Simulation summary

| crystal | symmetry | functional | density of states within about 0.4 eV of the Fermi level [states/eV per atom] | shear modulus (Hill average) [GPa] | Young's modulus (Hill average) [GPa] | highest zone-centre vibration of the computed cell [cm⁻¹] | energy of mixing from Re and Os in the P63/mmc structure [meV/atom] | Poisson's ratio (Hill average) |
|---|---|---|---|---|---|---|---|---|
| ReOs7 | P-6m2 | PBEsol | 0.565 | 281.1 | 695.3 | 218.9 | -43.03 | 0.237 |